First-principles data

compound & case & method & remark & energy of the heaped or upright form less the flat-lying form [eV] \\
\hline
a 6-atom Mo cluster on bare RuAl(110) & unreacted with the surface & RPBE & the same calculation in r2SCAN+rVV10 missed its lab check & 0.46 \\